Formula & Symmetry & Case & Method & Average distance between the defect P atom and 2 neighboring C atoms [angstrom] \\
\hline
4H-carborundum & P6₃mc & P-Sc pair (P(Si)–Sc(Si)), 4H structure, charge state +1, defect point group C1 & RPBE at r2SCAN's lattice & 1.785 \\